Crystal, Theory, Remark, Result
"hexagonal Pd2Si(10-10)/fcc Cu(111) junction, lattice match 3", r2SCAN+rVV10, -, work of separation 3.00 J/m²; shortest distance across 2.33 Å; contact potential -0.204 eV
orthorhombic PdSi(101)/tetragonal Ti4O5(100) junction, r2SCAN+rVV10, -, work of separation 2.40 J/m²; shortest distance across 2.50 Å; contact potential 2.06 eV
"trigonal CaZn2As2(0001)/rhombohedral Al2O3(01-12) junction, lattice match 2", r2SCAN+rVV10, -, work of separation 0.949 J/m²; shortest distance across 2.07 Å; interface dipole 0.351 eV
rhombohedral SrNiF6(11-20)/h-YInO3(10-10) junction, r2SCAN+rVV10, -, work of separation 0.785 J/m²; shortest distance across 2.28 Å; interface dipole 1.90 eV
"fcc Pb(111)/trigonal GaPO4(0001) junction, lattice match 3", r2SCAN+rVV10, this method failed a lab check: work of separation, work of separation 1.06 J/m²
tetragonal TaO2(100)/orthorhombic Ca2SnO4(010) junction, r2SCAN+rVV10, this method failed a lab check: work of separation, work of separation 1.75 J/m²
cubic PbTe(100)/anti-Ruddlesden-Popper Ca4P2O(001) junction, r2SCAN+rVV10, -, work of separation 1.05 J/m²; shortest distance across 3.00 Å; interface dipole 1.89 eV
orthorhombic Ta3N5(110)/HfO2(010) (Pbca) junction, r2SCAN+rVV10, -, work of separation 2.00 J/m²; shortest distance across 2.00 Å
trigonal MgCl2(0001)/orthorhombic InS(101) junction, r2SCAN+rVV10, -, work of separation 0.263 J/m²; shortest distance across 3.39 Å; interface dipole -0.406 eV
"fcc Au(110)/orthorhombic SrHfO3(001) junction, lattice match 2", r2SCAN+rVV10, this method failed a lab check: work of separation, work of separation 1.15 J/m²
rhombohedral BiFeO3(11-20)/cubic AlAs(110) junction, r2SCAN+rVV10, -, work of separation 2.05 J/m²; shortest distance across 1.76 Å; interface dipole -0.188 eV
P63/mmc Cr2AlC(0001) on P42/mnm Ti2N(110), r2SCAN+rVV10, -, work of separation 4.20 J/m²; shortest distance across 2.23 Å; contact potential 1.29 eV
orthorhombic TiGe2(001)/cubic LaPt2(111) junction, r2SCAN+rVV10, -, work of separation 2.76 J/m²; shortest distance across 2.45 Å; contact potential 0.516 eV
orthorhombic CsS(101)/cubic CdSe(110) junction, r2SCAN+rVV10, -, work of separation 0.506 J/m²; shortest distance across 2.58 Å; interface dipole -2.56 eV
α2-Ti3Al(10-10)/cubic CdSe(110) junction, r2SCAN+rVV10, this method failed a lab check: work of separation, work of separation 1.95 J/m²
cubic SrTiO3(110)/tetragonal CuGaSe2(110) junction, r2SCAN+rVV10, -, work of separation 1.06 J/m²; shortest distance across 1.89 Å; interface dipole -1.21 eV
"Im-3m Nb(110) on Im-3m W(111), fit 4", r2SCAN+rVV10, -, work of separation 4.72 J/m²; shortest distance across 2.52 Å; contact potential 0.465 eV
"cubic ScNiSb(110)/tetragonal Cu2HgSiTe4(110) junction, lattice match 2", r2SCAN+rVV10, -, work of separation 1.43 J/m²; shortest distance across 2.37 Å; interface dipole -1.06 eV
"fcc Ag(100)/rhombohedral LaCuO2(11-20) junction, lattice match 3", r2SCAN+rVV10, this method failed a lab check: work of separation, work of separation 0.822 J/m²
perovskite LaRhO3(100)/cubic Cu3VS4(110) junction, r2SCAN+rVV10, -, work of separation 1.40 J/m²; shortest distance across 2.01 Å; interface dipole -0.154 eV
bcc W(110)/half-Heusler HoAuSn(110) junction, r2SCAN+rVV10, this method failed a lab check: work of separation, work of separation 3.15 J/m²
F-43m SiC(110) on Fm-3m CaF2(110), r2SCAN+rVV10, -, work of separation 1.22 J/m²; shortest distance across 1.70 Å; interface dipole 3.24 eV
F-43m GaAs(100) on Fm-3m CaS(100), r2SCAN+rVV10, -, work of separation 0.776 J/m²; shortest distance across 2.51 Å; interface dipole 1.41 eV
fcc Al(110)/cubic Mo3Ge(110) junction, r2SCAN+rVV10, -, work of separation 4.57 J/m²; shortest distance across 2.53 Å; contact potential 0.383 eV
"rhombohedral PdCoO2(01-15)/bcc W(100) junction, lattice match 4", r2SCAN+rVV10, -, work of separation 4.69 J/m²; shortest distance across 1.93 Å; contact potential -0.188 eV
hexagonal Ti2AlC(0001)/orthorhombic Ca2Sn(100) junction, r2SCAN+rVV10, this method failed a lab check: work of separation, work of separation 1.69 J/m²
cubic PbTiO3(100)/tetragonal ZrO2(001) junction, r2SCAN+rVV10, -, work of separation 1.61 J/m²; shortest distance across 1.93 Å; interface dipole -0.881 eV
Pd(111) on Na2O(111) (antifluorite structure), r2SCAN+rVV10, this method failed a lab check: a work of adhesion's change between two substrates, work of separation 0.760 J/m²; work of adhesion (at most twice the metal's surface energy) 0.756 J/m²; contact angle 127 degrees
orthorhombic Ca2Ge(001)/cubic GaAs(111)B junction, r2SCAN+rVV10, -, work of separation 1.64 J/m²; shortest distance across 2.48 Å; interface dipole -1.59 eV
"body-centered tetragonal In(101)/bcc Cr(110) junction, lattice match 3", r2SCAN+rVV10, -, work of separation 2.57 J/m²; shortest distance across 2.78 Å; contact potential -0.859 eV
cubic ScAs(100)/rhombohedral CaCO3(10-14) junction, r2SCAN+rVV10, this method failed a lab check: work of separation, work of separation 1.00 J/m²
cubic PdCu3(100)/cubic BaSnO3(100) junction, r2SCAN+rVV10, this method failed a lab check: work of separation, work of separation 1.86 J/m²